Simulation summary

| Compound | Space group | System | Functional | Remark | Result |
|---|---|---|---|---|---|
| BrClHTl(010) | Cm | d_slab = 15.0 Å | PBEsol | - | ionization energy 6.10 eV |
| Pb6S2SeTe3(010) | C2/m | d_slab = 13.2 Å | r2SCAN | - | ionization energy 4.84 eV |
| Hf10Sb4SnV | C2 | Bi_Sb center, on 1 of 8 sublattice sites | r2SCAN+rVV10 | - | D(E) averaged from about 0.4 eV below to about 0.4 eV above E_F 0.724 states/eV per atom |
| Pb3SnSe2Te2 | Cm | (010) surface, 6.6 Å film | PET-OMat-S (machine-learned potential) | - | E_surf 0.36 J/m² |
| CGa2Ti6 | P4/mmm | W_Ti center (12-fold site), on 1 of 24 sublattice sites | r2SCAN | - | D(E) averaged from about 0.4 eV below to about 0.4 eV above E_F 0.912 states/eV per atom |
| AlCoMoTi3 | Amm2 | - | EAM (force field) | - | cell volume per atom 16.2 Å³/atom |
| tetragonal perovskite Cl3CsSr(100) | - | d_slab = 7.8 Å | HSE06 | - | avg. NN distance r_NN 2.926 Å; film thickness measured between the outermost atomic centers 6.857 Å; minimum nearest-neighbour distance 2.739 Å |
| In2IrSr | - | slab model of the (001) surface, approx. thickness 8 Å, Ga instead of the outermost In | r2SCAN | doubtful | workfunction 3.72 eV |